Simulation summary

PBEsol gives hcp Re (P63/mmc) a DOS within ~0.2 eV of EF of 0.780 states/eV per atom.
PBE gives GeSi2 (P-3m1) (-2.4% axial strain in the [1-100] direction) (remark: doubtful: the gap is so narrow that the bands may be inverted) an electron band mass of 0.29 mₑ.
LDA predicts that a 2D sheet of VTaSnS6 has a total magnetic moment per atom of 0.08 μB per atom.
PBE gives In3BN4 (Cmc2_1) (remark: doubtful: the gap is so narrow that the bands may be inverted) an electron band mass of 0.06 mₑ.
GLLB-SC predicts that GaScO3 (R32) (pressure: 4 GPa) (remark: doubtful) has a harmonic mean of the directional hole effective masses of 1.983 mₑ.
PBEsol predicts that tetragonal TiPbO3 (P4mm) (+0.8% axial strain in the [110] direction) (remark: doubtful) has an electron band mass of 0.80 mₑ.
HSE03 gives Ga2GeSiO7 (Cm) a computed minimum direct band gap of 4.757 eV.
LDA gives AlGa2In2As5 (Imm2) (under biaxial strain of +3.6% in the (001) plane) a computed electronic band gap of 0.00 eV.